Computed values

21H-SiC, biaxially strained by +1.5% in the (0001) plane; GGA-PBEsol; calculated band gap: 1.44 eV; vs observed: unstrained SiC (phase not stated): band gap 3.2 eV
CoPd$_2$Zn [P4mm, tetragonal], biaxially strained by -0.75% in the (001) plane; GGA-PBEsol; net magnetic moment μ: 0.45 μB per atom
Mg$_6$TiO$_8$ [Fm-3m, cubic], uniaxial [001] strain of +2%; HSE; mean atomic volume: 10.1 Å^3/atom
alpha-Zn3P2 [P42/nmc]; HSE; calculated band gap: 1.16 eV; vs observed: band gap 1.5 eV (300 K, direct)
BiSb$_3$S$_3$ [R-3m, rhombohedral]; r²SCAN; D(E) averaged from about 0.4 eV below to about 0.4 eV above E$_F$: 0.084 states/eV per atom
Sr4Ag3Sn [Pmm2], +3% biaxial strain in the (001) plane; r²SCAN; D(E) averaged from about 0.2 eV below to about 0.2 eV above E$_F$: 0.709 states/eV per atom; average in-plane stress (tensile positive): 1.368 GPa
ordered SnS$_{1.5}$Se$_{0.5}$ [P3m1, trigonal], biaxially strained by +3% in the (0001) plane; r2SCAN+D3(BJ); mean atomic volume: 24.6 Å^3/atom
ordered Hf$_{0.25}$Ti$_{0.75}$O$_2$ [Immm, orthorhombic]; HSE; mean atomic volume: 10.9 Å^3/atom
Y₂CrTeO₈ [Cmmm]; GGA-PBEsol; net magnetic moment μ: 0.17 μB per atom
LiGaSnSe$_4$ [Ama2, orthorhombic]; HSE; calculated band gap: 1.23 eV
MgScAg$_2$ [P4/mmm, tetragonal], using the MgYAg$_2$ cell parameters; optB88-vdW; D(E) averaged from about 0.2 eV below to about 0.2 eV above E$_F$: 0.654 states/eV per atom; average Fermi velocity: 5.059 10⁵ m/s
Ti$_3$Ni$_4$ [R-3, rhombohedral], under 9 GPa; GGA-PBEsol; D(E) averaged from about 0.4 eV below to about 0.4 eV above E$_F$: 0.864 states/eV per atom
NaHS [P2$_1$/m, monoclinic], using the NaHSe cell parameters; GGA-PBEsol; avg. NN distance r$_{NN}$: 1.821 angstrom; average first-shell bond length around the S site: 1.363 angstrom
SrLiSeF [P4/nmm, tetragonal]; mTASK; calculated band gap: 5.46 eV
Hf$_4$NbN$_4$ [I4/m, tetragonal]; rev-vdW-DF2; D(E) averaged from about 0.2 eV below to about 0.2 eV above E$_F$: 0.338 states/eV per atom
C$_7$H$_5$NO$_5$ [P-1, triclinic]; rVV10; hole effective mass (harmonic mean over directions): 2.827 m_e